DFT results

r2SCAN-D4//ωB97X-D3(BJ) run on product complex of the gas-phase ligand exchange Ir(MeCp)(chd) + Al(CH3)3 → Ir(CH3)(chd) + Al(MeCp)(CH3)2, singlet; chd: 1,3-cyclohexadiene (remark: not checked against measurements) finished: H − H(separated reactants) at 298 K = 2.1 kJ/mol
PBE0-D3(BJ)//ωB97X-D3(BJ) run on an intermediate of the gas-phase reaction Ru(cyclo[CHCHCHCHN])(EtCp) + Si(NH2)4 → Ru(EtCp)(NH2) + Si(NH2)3(cyclo[NCHCHCHCH]), singlet, whose only reacting bonds are the old Si-N and the new Ru-N; second reactant: a molecular model of an amino group; surface modeled: silicon nitride (remark: not checked against measurements) finished: H − H(separated reactants) at 298 K = 68.9 kJ/mol
PBE0-D3(BJ)//ωB97X-D3(BJ) run on reactant complex of the gas-phase reaction HfCpCl3 + HOSiH2OSiH2OH → Hf(OSiH2OSiH2OH)Cl3 + CpH, singlet; path: direct proton transfer from the second OH; second reactant: a molecular model of a pair of neighbouring silanols; surface modeled: silica (remark: not checked against measurements) finished: H − H(separated reactants) at 298 K = -82.3 kJ/mol
PW6B95-D3(BJ)//ωB97X-D3(BJ) run on reactant complex of the gas-phase abstraction Ir(acac)(cod) + OH → Ir(cyclo[CH2CH2CHCHCH2CHCHCH])(acac) + H2O, doublet; acac: acetylacetonate, cod: 1,5-cyclooctadiene (remark: not checked against measurements) finished: H − H(separated reactants) at 298 K = -133.5 kJ/mol
r2SCAN-D4//ωB97X-D3(BJ) run on initial complex of ZrCl4 with Zn(C2H5)2 on the gas-phase ligand-exchange pathway to Zr(C2H5)Cl3 + Zn(C2H5)Cl, singlet state (remark: not checked against measurements) finished: H − H(separated reactants) at 298 K = -24.2 kJ/mol
r2SCAN-D4//ωB97X-D3(BJ) run on gas-phase complex formed between Al(CH3)2Cl and HN(CH3)2 before protolysis releases HCl and leaves Al(N(CH3)2)(CH3)2, singlet state (remark: not checked against measurements) finished: H − H(separated reactants) at 298 K = -135.5 kJ/mol
PW6B95-D3(BJ)//ωB97X-D3(BJ) run on the product complex of the gas-phase ligand exchange AlF3 + BCl3 → AlClF2 + BCl2F, singlet (remark: not checked against measurements) finished: H − H(separated reactants) at 298 K = -113.2 kJ/mol
ωB97M-V//ωB97X-D3(BJ) run on reactant complex of the gas-phase ligand exchange SiH(N(CH3)2)3 + Al(CH3)3 → Si(CH3)(N(CH3)2)3 + AlH(CH3)2, singlet state (remark: not checked against measurements) finished: H − H(separated reactants) at 298 K = -83.7 kJ/mol
ωB97M-V//ωB97X-D3(BJ) run on the reactant complex of the gas-phase oxidative addition IrCl(CO)2 + HCl → IrHCl2(CO)2, singlet (remark: not checked against measurements) finished: H − H(separated reactants) at 298 K = -73.5 kJ/mol
PBE0-D3(BJ)//ωB97X-D3(BJ) run on the reactant complex of the gas-phase insertion SiH3N(CH3)2 + SiCl2 → CH3N(CH3)SiH2SiHCl2, singlet (remark: not checked against measurements) finished: H − H(separated reactants) at 298 K = -94.9 kJ/mol
ωB97M-V//ωB97X-D3(BJ) run on product complex of the gas-phase silylation ScCp3 + SiH4 → Sc(SiH3)Cp2 + CpH, singlet state (remark: not checked against measurements) finished: H − H(separated reactants) at 298 K = 49.2 kJ/mol
ωB97M-V//ωB97X-D3(BJ) run on reaction intermediate of NbBr5 + Al(CH3)2Cl → NbBr4Cl + Al(CH3)2Br (ligand exchange, gas phase), singlet spin state, old bonds retained alongside the new (remark: not checked against measurements) finished: H − H(separated reactants) at 298 K = -89.0 kJ/mol
ωB97M-V//ωB97X-D3(BJ) run on reactant complex of the gas-phase protolysis MoOCl4 + (CH3)3CNH2 → MoO((CH3)3CNH)Cl3 + HCl, singlet state (remark: not checked against measurements) finished: H − H(separated reactants) at 298 K = -92.7 kJ/mol
r2SCAN-D4//ωB97X-D3(BJ) run on the reactant complex of the gas-phase abstraction IrCl3 + H → IrCl2 + HCl, quartet (remark: not checked against measurements; strong spin-orbit coupling is left out) finished: H − H(separated reactants) at 298 K = -238.9 kJ/mol
PBE0-D3(BJ)//ωB97X-D3(BJ) run on product complex of the gas-phase ligand exchange ScCl3 + Al(N(CH3)2)3 → Sc(N(CH3)2)Cl2 + Al(N(CH3)2)2Cl, singlet state (remark: not checked against measurements) finished: H − H(separated reactants) at 298 K = -257.7 kJ/mol
ωB97M-V//ωB97X-D3(BJ) run on pre-reactive complex for the oxidative addition reaction W(CO)5 + Si2H6 → W(SiH3)2(CO)5 in the gas phase, singlet state (remark: not checked against measurements) finished: H − H(separated reactants) at 298 K = -102.7 kJ/mol
PBE0-D3(BJ)//ωB97X-D3(BJ) run on the reactant complex of the gas-phase reaction MoOF4 + SiH3OH → Mo(OSiH3)(OH)F4, singlet; second reactant: a molecular model of a lone silanol, in its smallest model; surface modeled: silica (remark: not checked against measurements) finished: H − H(separated reactants) at 298 K = -57.9 kJ/mol
r2SCAN-D4//ωB97X-D3(BJ) run on reactant complex of the gas-phase reaction Ru(cyclo[CHCHCHCHN])(EtCp) + Si(OH)(OSiH3)3 → Ru(EtCp)(OH) + Si(OSiH3)3(cyclo[NCHCHCHCH]), singlet; second reactant: a molecular model of a lone silanol; surface modeled: silica (remark: not checked against measurements) finished: H − H(separated reactants) at 298 K = -60.1 kJ/mol
PW6B95-D3(BJ)//ωB97X-D3(BJ) run on pre-reactive complex of MoO2I2 and CH3OH in their gas-phase addition to form MoO(CH3O)(OH)I2, singlet state (remark: not checked against measurements) finished: H − H(separated reactants) at 298 K = -38.7 kJ/mol
PBE0-D3(BJ)//ωB97X-D3(BJ) run on entrance-channel complex of the gas-phase BBr3 + HCOOH → BBr2OCHO + HBr protolysis, singlet state (remark: not checked against measurements) finished: H − H(separated reactants) at 298 K = -50.0 kJ/mol
ωB97M-V//ωB97X-D3(BJ) run on pre-reactive complex for the oxidative addition reaction NiCl2 + Si2H6 → Ni(SiH3)2Cl2 in the gas phase, spin triplet (remark: not checked against measurements) finished: H − H(separated reactants) at 298 K = -35.9 kJ/mol
PBE0-D3(BJ)//ωB97X-D3(BJ) run on the reactant complex of the gas-phase silylation RhCl(CO)2 + SiH4 → Rh(SiH3)(CO)2 + HCl, singlet (remark: not checked against measurements) finished: H − H(separated reactants) at 298 K = -75.8 kJ/mol
PW6B95-D3(BJ)//ωB97X-D3(BJ) run on product complex of the gas-phase protolysis Rh(acac)3 + HCl → Rh(acac)2Cl + Hacac, singlet; Hacac: acetylacetone (enol), acac: acetylacetonate (remark: not checked against measurements) finished: H − H(separated reactants) at 298 K = -30.7 kJ/mol
PW6B95-D3(BJ)//ωB97X-D3(BJ) run on reactant complex of the gas-phase reaction Si(CH3)2(N(CH3)2)2 + Si(NH2)(OSiH3)3 → Si(CH3)2(N(CH3)2)(NHSi(OSiH3)3) + HN(CH3)2, singlet; second reactant: a molecular model of an amino group on oxide; surface modeled: silicon oxynitride (remark: not checked against measurements) finished: H − H(separated reactants) at 298 K = -31.3 kJ/mol
PBE0-D3(BJ)//ωB97X-D3(BJ) run on the reactant complex of the gas-phase reaction Ru(cyclo[CHCHCHCHN])(EtCp) + Si(NH2)4 → Ru(NHSi(NH2)3)(EtCp) + cyclo[CHCHCHCHNH], singlet; second reactant: a molecular model of an amino group; surface modeled: silicon nitride (remark: not checked against measurements) finished: H − H(separated reactants) at 298 K = -28.2 kJ/mol
r2SCAN-D4//ωB97X-D3(BJ) run on intermediate of the gas-phase ligand exchange Ir(MeCp)(cod) + AlH3 → IrH(cod) + AlH2(MeCp), singlet, with both the old and the new bonds; cod: 1,5-cyclooctadiene (remark: not checked against measurements) finished: H − H(separated reactants) at 298 K = -90.6 kJ/mol
PBE0-D3(BJ)//ωB97X-D3(BJ) run on post-reactive complex for Si(CH3)4 + BH3 → SiH(CH3)3 + BH2CH3 (ligand exchange, gas phase), singlet state (remark: not checked against measurements) finished: H − H(separated reactants) at 298 K = -56.7 kJ/mol
r2SCAN-D4//ωB97X-D3(BJ) run on reaction intermediate of NbBr5 + Al(CH3)3 → Nb(CH3)Br4 + Al(CH3)2Br (ligand exchange, gas phase), singlet spin state, old bonds retained alongside the new (remark: not checked against measurements) finished: H − H(separated reactants) at 298 K = -63.4 kJ/mol
ωB97M-V//ωB97X-D3(BJ) run on an intermediate of the gas-phase ligand exchange IrF6 + BCl3 → IrClF5 + BCl2F, quartet, whose only reacting bonds are the old Ir-F and the new B-F (remark: not checked against measurements; strong spin-orbit coupling is left out) finished: H − H(separated reactants) at 298 K = 8.0 kJ/mol
ωB97M-V//ωB97X-D3(BJ) run on the reactant complex of the gas-phase abstraction AlH(CH3)2 + NH2 → Al(CH3)2 + NH3, doublet (remark: not checked against measurements) finished: H − H(separated reactants) at 298 K = -127.4 kJ/mol
PBE0-D3(BJ)//ωB97X-D3(BJ) run on pre-reactive complex for the oxidative addition reaction IrCl3 + SiH4 → IrH(SiH3)Cl3 in the gas phase, spin triplet (remark: not checked against measurements; strong spin-orbit coupling is left out) finished: H − H(separated reactants) at 298 K = -5.0 kJ/mol
PW6B95-D3(BJ)//ωB97X-D3(BJ) run on reactant complex of the gas-phase ligand exchange Cu(acac)2 + SiH3N(CH3)2 → Cu(N(CH3)2)(acac) + SiH3OC(CH3)(CHC(CH3)(O)), doublet; acac: acetylacetonate (remark: not checked against measurements) finished: H − H(separated reactants) at 298 K = -42.7 kJ/mol